DFT results

optB88-vdW run on LaNi3Cu2 [P6/mmm], -2.4% biaxial strain in the (0001) plane finished: volume = 15 Å³/atom